First-principles data

Mo replacing Ti at the (011) twin boundary in C54-phase TiSi$_2$, substituting on the most open Ti site, one solute atom per 1.13 nm², with a the shortest axis and c the longest / DFT (r2SCAN) (remark: not checked against measurements) / E$_{seg}$ relative to a substitutional site in bulk TiSi$_2$ (negative if bound): 0.23 eV